Calculated properties

According to GGA-PBE, the (10-10) surface of wurtzite CdS (P63mc) (14.5 Å film) has an avg. NN distance rNN of 2.518 angstrom, a film thickness t from the outermost nuclear positions of 12.49 angstrom and a shortest interatomic distance d_min of 2.431 angstrom.

According to GGA-PBEsol, the (100) surface of tetragonal Ni2Se2Tl (I4/mmm, #139) (7.6 Å slab) has an avg. NN distance rNN of 2.514 angstrom, a film thickness t from the outermost nuclear positions of 6.151 angstrom and a shortest interatomic distance d_min of 2.240 angstrom.

At the GGA-PBEsol level, the (11-20) surface of hexagonal LaLi4Rb (P6/mmm, #191) (7.8 Å slab) shows an avg. NN distance rNN of 3.189 angstrom, a film thickness t from the outermost nuclear positions of 6.167 angstrom and a shortest interatomic distance d_min of 2.898 angstrom.

According to GGA-PBEsol, the (001) surface of orthorhombic Ge2Si4Ta3 (C222, #21) (13.2 Å slab) has an avg. NN distance rNN of 2.560 angstrom, a film thickness t from the outermost nuclear positions of 11.32 angstrom and a shortest interatomic distance d_min of 2.535 angstrom.

At the GGA-PBE level, the (11-20) surface of 4H-SZn (7.7 Å slab) shows an avg. NN distance rNN of 2.292 angstrom, a film thickness t from the outermost nuclear positions of 6.104 angstrom and a shortest interatomic distance d_min of 2.267 angstrom.

At the DFT-LDA level, the (010) surface of monoclinic Li3O6SbZn2 (C2/m, #12) (9.0 Å slab) shows an avg. NN distance rNN of 1.980 angstrom, a film thickness t from the outermost nuclear positions of 7.250 angstrom and a shortest interatomic distance d_min of 1.907 angstrom.

According to GGA-PBEsol, the (11-20) surface of hexagonal Co3Fe (P-6m2, #187) (7.4 Å slab) has an avg. NN distance rNN of 2.367 angstrom, a film thickness t from the outermost nuclear positions of 6.142 angstrom and a shortest interatomic distance d_min of 2.346 angstrom.

According to PBE+D3(BJ), a sheet of Ge2AsP (Cm) (1 layer) has an avg. NN distance rNN of 2.401 angstrom, an out-of-plane distance between the outermost atoms of 5.040 angstrom, a lattice constant a of 3.702 angstrom and a b-axis lattice constant of 21.54 angstrom.

According to PBE+D3(BJ), a free-standing 2D crystal of monoclinic AlTe4V (P2/m, #10) (2 ML) has an avg. NN distance rNN of 2.715 angstrom, an out-of-plane distance between the outermost atoms of 10.11 angstrom and an avg. interlayer spacing of 6.599 angstrom.

According to GGA-PBE, the (010) surface of orthorhombic AlCuPt (Ima2, #46) (13.1 Å slab) has an avg. NN distance rNN of 2.432 angstrom, a film thickness t from the outermost nuclear positions of 11.26 angstrom and a shortest interatomic distance d_min of 2.296 angstrom.

According to GGA-PBE, the (11-20) surface of B2NP (R3m) (4.4 Å film) has an avg. NN distance rNN of 1.616 angstrom, a film thickness t from the outermost nuclear positions of 3.623 angstrom and a shortest interatomic distance d_min of 1.451 angstrom.

According to GGA-PBEsol, the (100) surface of tetragonal C2GeSi3 (I-4m2, #119) (6.5 Å slab) has an avg. NN distance rNN of 1.945 angstrom, a film thickness t from the outermost nuclear positions of 5.688 angstrom and a shortest interatomic distance d_min of 1.821 angstrom.

According to GGA-PBE, the (110) surface of tetragonal IrO2 (P42/mnm, #136) (9.6 Å slab) has an avg. NN distance rNN of 1.971 angstrom, a film thickness t from the outermost nuclear positions of 8.823 angstrom and a shortest interatomic distance d_min of 1.940 angstrom.

At the GGA-PBEsol level, the (001) surface of MnP-type NiSi (Pnma, #62) (11.0 Å slab) shows an avg. NN distance rNN of 2.258 angstrom, a film thickness t from the outermost nuclear positions of 9.557 angstrom and a shortest interatomic distance d_min of 2.222 angstrom.

At the PBE+D3(BJ) level, a free-standing 2D crystal of triclinic As2S3 (P-1, #2) (2 ML) shows an avg. NN distance rNN of 2.285 angstrom, an out-of-plane distance between the outermost atoms of 7.383 angstrom and an avg. interlayer spacing of 4.831 angstrom.

At the GGA-PBEsol level, a sheet of Bi4Sb2Te7S2 shows an avg. NN distance rNN of 2.905 angstrom, an out-of-plane distance between the outermost atoms of 7.657 angstrom, a lattice constant a of 4.232 angstrom, a b-axis lattice constant of 21.97 angstrom, a Te–neighbour distance averaged over the 3 closest atoms of 3.087 angstrom and a S–neighbour distance averaged over the 3 closest atoms of 2.726 angstrom.

At the GGA-PBE level, the (101) surface of Zr2Al (I4/mcm) (12.7 Å film) shows an avg. NN distance rNN of 2.824 angstrom, a film thickness t from the outermost nuclear positions of 10.99 angstrom and a shortest interatomic distance d_min of 2.686 angstrom.

At the DFT-LDA level, the (100) surface of monoclinic Al4TaTi (P2/m, #10) (12.1 Å slab) shows an avg. NN distance rNN of 2.685 angstrom, a film thickness t from the outermost nuclear positions of 10.34 angstrom and a shortest interatomic distance d_min of 2.632 angstrom.

At the GGA-PBEsol level, the (001) surface of rock-salt PbSe (Fm-3m) (12.2 Å film) shows an avg. NN distance rNN of 2.864 angstrom, a film thickness t from the outermost nuclear positions of 9.044 angstrom and a shortest interatomic distance d_min of 2.850 angstrom.

At the GGA-PBEsol level, the (10-10) surface of MgCo2 (P63/mmc) (12.3 Å film) shows an avg. NN distance rNN of 2.447 angstrom, a film thickness t from the outermost nuclear positions of 11.04 angstrom and a shortest interatomic distance d_min of 2.278 angstrom.

At the rev-vdW-DF2 level, a sheet of Sn3SiGeC3 (P3m1) (1 layer) shows an avg. NN distance rNN of 2.041 angstrom, an out-of-plane distance between the outermost atoms of 11.51 angstrom and a lattice constant a of 3.270 angstrom.

According to GGA-PBE, the (100) surface of tetragonal CdHg4Te5 (I-4m2, #119) (7.1 Å slab) has an avg. NN distance rNN of 2.828 angstrom, a film thickness t from the outermost nuclear positions of 5.112 angstrom and a shortest interatomic distance d_min of 2.814 angstrom.

According to GGA-PBE, the (11-20) surface of ferroelectric LiTaO3 (R3c) (5.2 Å film) has an avg. NN distance rNN of 1.870 angstrom, a film thickness t from the outermost nuclear positions of 4.872 angstrom and a shortest interatomic distance d_min of 1.811 angstrom.

At the GGA-PBE level, the (111) surface of cubic Ir2P (Fm-3m, #225) (16.1 Å slab) shows an avg. NN distance rNN of 2.404 angstrom, a film thickness t from the outermost nuclear positions of 14.32 angstrom and a shortest interatomic distance d_min of 2.389 angstrom.